DFT results

rev-vdW-DF2 run on adsorbed CHNH₂ on ε-TaN(101̄1) (N termination) finished: minimum bond length from adsorbed-species carbon to surface tantalum = 2.23 angstrom, minimum bond length from adsorbed-species nitrogen to surface tantalum = 2.19 angstrom, internal C-H bond length of the adsorbate = 1.10 angstrom, internal C-N bond length of the adsorbate = 1.48 angstrom, internal N-H bond length of the adsorbate = 1.02 angstrom